First-principles data

[r2SCAN+rVV10] ZnBa3O4 (No. 167): formation energy from the elements = -2.57 eV per atom
[DFT (r2SCAN)] TiNbN2 (P63/mmc): calculated density = 6.94 g/cm^3, E_coh = 6.77 eV per atom, density of states at the Fermi level = 0.599 per eV per atom
[band alignment in G0W0 (on r2SCAN's bands)] Ta4Bi5NaO18 (No. 8), (010) surface plane (remark: from the mean of two faces 2.2 eV apart): G₀W₀ ionisation potential (IP) = 6.93 eV, E_vac − E_CBM (G_0W_0) = 2.41 eV, hole barrier height Φ_h from CdTe (G0W0, most stable facet) = 0.64 eV, minimum carrier injection barrier from CdTe in G0W0 = 0.64 eV, G₀W₀ CBO vs. CdTe at the lowest-energy facet = 2.08 eV
[DFT (r2SCAN)] ordered Mg0.8Hg0.2 (No. 87), (110) surface plane: surface formation energy = 0.74 J/m²
[DFT (r2SCAN)] In2Se2S (No. 109): compression modulus = 19 GPa
[DFT (r2SCAN)] 3R-Ni7Y2, interstitial hydrogen atom (H(i)): binding energy of a single interstitial H atom = 0.20 eV, lattice volume expansion due to a single hydrogen interstitial = 3.2 Å^3, change in total cell magnetisation on addition of one hydrogen atom = -0.42 μB
[DFT (r2SCAN)] Mg6CdIn (P-6m2), (0001) surface (remark: on the Mg3In side of (0001), next to In and Mg): r2SCAN activation energy for H2 dissociation from the gas phase = 1.046 eV, dissociative chemisorption energy of H2 with fragments on neighbouring sites at the r²SCAN level = 0.20 eV, r2SCAN transition-state energy for H2 dissociation = 1.05 eV
[r2SCAN+rVV10] EuBr3 (Cmcm), (010) surface: surface formation energy = 0.13 J/m²
[r2SCAN+rVV10] CdPtCa (No. 62): calculated density = 8.86 g/cm^3, E_compound − E_competing phases = -20 meV/atom, E_coh = 3.99 eV per atom, density of states at the Fermi level = 0.34 per eV per atom
[r2SCAN+rVV10] Ag7Ba8NaTe8F8 (No. 119), (114) surface plane: surface formation energy = 0.61 J/m²
[r2SCAN+rVV10] NbBaO2N (No. 123), (201) surface plane: ionisation energy = 4.64 eV
[r2SCAN+rVV10] Ag2GeS3 (Cmc21): total magnetic moment per atom = 0.00 μ_B/atom